1. 2H-aluminium nitride, point defect Mn_Al, charge 0, spin 2, about C3v symmetry, nucleus: Al with 4 N at 1.89 to 1.92 Å, 4.93 Å from the atom with the most spin: PBEsol on HSE06 geometries aluminum-27 nuclear quadrupole coupling eQV_zz/h 2.76 MHz, site spin magnetisation (Voronoi-cell integration) 0.000 electrons